Computed values

r2SCAN+rVV10 gives a film of YSb (100) on KN3 (001) (remark: this method failed a lab check: work of separation) a work of separation (WoS) of 0.639 J/m2. r2SCAN+rVV10 gives a film of cubic TaN (100) on PtIn2 (110) a work of separation (WoS) of 1.62 J/m2, a minimum atom–atom distance between film and substrate of 2.70 angstrom and a contact potential difference V_CPD of -1.42 eV.